First-principles data

At the r2SCAN meta-GGA level, the (100) surface of CuHfSi2 in P4/nmm, No. 129 (3.7 Å film) shows a surface energy per unit area of 1.69 J m⁻².

At the v2-sregTM level, Ni substituting for Cu in chalcopyrite CuAlSe2 in I-42d (10% Ni) shows a net μ_spin per cell of 0.997 μ_B and a largest local spin magnetic moment μ_spin of 0.845 μ_B.

According to r2SCAN meta-GGA, neutral antisite Hf on the Ti sublattice in Ti3Hf3Ge2Si in P31m, No. 157 (27-atom cell, from the pure elements) has a formation enthalpy of 0.41 eV.

At the HSE06 hybrid DFT level, neutral antisite In on the Au sublattice (site 1 of 5) in In3CuAu12 in P4/mmm, No. 123 (32-atom cell, from the pure elements) (remark: doubtful: it includes the strain energy of another functional's geometry) shows a formation enthalpy of -0.34 eV.

According to DFT-LDA, InCaO2Cl in C2/m, No. 12 has a m_e* of 0.39 mₑ.

According to DFT (PBEsol), a neutral native Ga interstitial in Ga2Au3Y in P-1, No. 2 (24-atom cell, from the pure elements) (remark: doubtful) has a formation enthalpy of 0.60 eV.

According to r2SCAN+SOC, a W dopant on a Ti site in ordered Zr0.2Ti0.8 in C2/m, No. 12 (1 in 24) (remark: doubtful: it includes the strain energy of another functional's geometry) has a substitution energy of 0.57 eV.

At the r2SCAN meta-GGA level, a substitutional Li atom in body-centered cubic Mo (1 in 32) shows a unit cell dimension a of 3.144 Å, a mean dopant-site bond length (CN = 8) of 2.747 Å and a per-atom volume change ΔV/V_0 of -0.647 %.

At the r2SCAN+SOC level, the (010) surface of InPt2Y in P2_1/m, No. 11 (10.9 Å film) (remark: doubtful) shows a D(E) averaged from about 0.2 eV below to about 0.2 eV above E_F of 0.503 states/eV per atom.

According to MS0, the (100) surface of SnPbSe2 in P4/nmm, No. 129 (8.7 Å film) has a VBM depth below vacuum of 4.45 eV.

At the GAM level, Na substituting for Au in β-Ti3Au in Pm-3n (1 in 8) shows a D(E) averaged from about 0.4 eV below to about 0.4 eV above E_F of 1.277 states/eV per atom.

According to BEEF-vdW, the (110) surface of ordered AlP0.5Sb0.5 in I-42d, No. 122 (4.1 Å film) (remark: doubtful: it includes the strain energy of another functional's geometry) has a surface energy per unit area of 0.60 J m⁻².